First-principles data

Formula, System, Functional, Remark, Result
O_i near the a-SiO₂/a-InGaZnO₄ interface, "3.7 Å into the amorphous InGaZnO4 from interface 1, bonded to 1 O at charge +2, bonded to 2 Ga + 1 In at charge -2", HISS, one site in one model; a metastable level in HSE06; includes a wider rearrangement of the stack; the defect moves or rebonds away from this site; its depth differs with its charge; the same calculation in HSE06 missed its lab check, (+1/0) charge transition level above the VBM of amorphous InGaZnO₄ 1.56 eV
C_O-F complex near the a-Al₂O₃/a-InGaZnO₄ interface, 1.2 Å into the amorphous InGaZnO4 from interface 1, HSE06, one site in one model; a metastable level; the glass itself may hold the carrier; a nearby site is lower; a lower state of another sort isn't counted; includes a wider rearrangement of the stack; this method missed its lab check, (+4/+3) charge transition level above the VBM of amorphous InGaZnO₄ 0.72 eV